{"compound": "amorphous In-Ga-Zn oxide (In:Ga:Zn = 4:1:1)", "system": "In atom (bonded to 4 O at 2.03 to 2.10 Å), defect-free, quenched sample 7", "method": "HSE06 on r²SCAN geometries", "remark": "such values missed their lab check, which had only other elements; a learned potential made the glass", "quadrupole coupling C_Q of ¹¹⁵In [MHz]": 214}
{"compound": "V_O near an interface of HfO2/SiO2/Si(110)", "system": "within the amorphous SiO2 layer adjoining the upper (110) silicon surface, at a distance of 0.2 Å from interface 1, 2 Si in the site's first shell", "method": "HSE06 hybrid DFT", "remark": "one site in one model", "net spin moment (charge state -2) [μB]": 0.00, "shortest distance across the vacancy, Si-Si (charge state -2) [Å]": 3.62}